Simulation summary

## Co2AuCu3Sn6 [P312], Fe_Co (next to 2 Cu and 6 Sn), 1 in 6
MACE-MPA-0 (machine-learned potential) results
energy of substitution: 0.6 eV

## pilsenite (Bi4Te3) [R-3m], Mg substituting for Bi (3-fold site), 1 in 16
MACE-MPA-0 (machine-learned potential) results
energy of substitution: 0.3 eV

## InSiTe3 [P-31m], Bi substituting for In, 1 in 6
vdW-DF results
remark: doubtful: it includes the strain energy of another functional's geometry
energy of substitution: 0.2 eV

## La2Cu2Ga [P4/mbm], In substituting for Ga, 1 in 6
r²SCAN+SOC results
remark: doubtful: it includes the strain energy of another functional's geometry
energy of substitution: -0.3 eV

## ZrSe3 [P2_1/m], Co_Se (site 2 of 3), 1 in 24
PET-OMat-S (machine-learned potential) results
remark: doubtful: it includes the strain energy of another functional's geometry
energy of substitution: 1.5 eV

## YHOS [P21/m], Zr substituting for Y, 1 in 8
PET-OMat-S (machine-learned potential) results
energy of substitution: 1.5 eV

## Zr2Ge3SiN8 [R3m], Sn_Si, 1 in 4
LDA results
remark: doubtful: it includes the strain energy of another functional's geometry
energy of substitution: 2.0 eV

## triclinic CaGe2O5, Na_Ge (site 1 of 3), 1 in 8
HSE06 results
energy of substitution: 6.8 eV